* U2Pt2In (P4/mbm): HSE03 (remark: not the ground state) density of states N(E) averaged over approximately EF ± 0.4 eV 0.601 states/eV per atom, DOS spin polarization near EF 7.00 %, largest local spin magnetic moment μ_spin 1.968 Bohr magnetons
* In₄GaAs₂Sb₃(100) surface (Imm2), 8.9 Å thick film: r²SCAN ionization energy 4.8 eV
* NaP₂SbS₆ (P2₁), As_S defect (site 5 of 6), 1 out of 24: GGA-PBEsol total spin magnetic moment of the cell 1 Bohr magnetons, largest local spin magnetic moment μ_spin 0.268 Bohr magnetons
* Y₉ZrIn₆ intermetallic (P1), pair arrangement: intermediate: r2SCAN+SOC (remark: doubtful: it includes the strain energy of another functional's geometry) binding energy Eb of the defect pair (negative for attraction) 0.606 eV
* Ga2BAs3 (I-4m2), neutral As-on-B antisite, 54-atom cell, from the pure elements: r²SCAN (remark: doubtful) ΔEf 0.4 eV
* neodymium cobalt antimonide (NdCoSb₂) (P4/nmm): GGA-PBEsol density of states N(E) averaged over approximately EF ± 0.2 eV 1.724 states/eV per atom, largest local spin magnetic moment μ_spin 3.038 Bohr magnetons
* TaRu₂Rh intermetallic (P4/mmm), neutral Ru_Rh defect, 32-atom simulation cell, with respect to the elemental phases: BEEF-vdW (remark: doubtful: it includes the strain energy of another functional's geometry) ΔEf 0.5 eV
* cesium silver chloride (Cs₂AgCl) (Cmcm), (001) surface plane, 14.6 Å thick film: HISS (remark: doubtful: the gap is so narrow that the bands may be crossed or inverted) computed lowest direct band-gap energy E_dir 0.087 eV
* 2H-MoSe₂ (P6₃/mmc), vanadium-for-Mo substitution, 12.5% V-doped: HSE06+D3(BJ) (remark: doubtful) computed max. energy gap near EF 0.792 eV, total spin magnetic moment of the cell 0.500 Bohr magnetons, largest local spin magnetic moment μ_spin 0.755 Bohr magnetons; vs experiment: undoped MoSe2 (2H, P63/mmc): band gap 1.09 eV (bulk)
* beta′-MoO₃ (P2₁/c), Te_Mo defect (site 1 of 2), 1 out of 8: HSE (remark: doubtful: the cell isn't fully relaxed) computed max. energy gap near EF 2.945 eV, computed electronic gap between occupied and empty levels 2.945 eV; vs experiment: undoped MoO3 (Pnma): optical gap 3.05 eV (approximate)
* NaAg3HfS4 (P-43m), Hg substituting for Na, 1 in 4: r²SCAN substitution energy E_sub 3.3 eV
* Rb₂AsP₂ (Fmmm), neutral V_Rb defect (8-fold site), simulation box of 50 atoms: HSE computed max. energy gap near EF 1.083 eV, largest local spin magnetic moment μ_spin 0.046 Bohr magnetons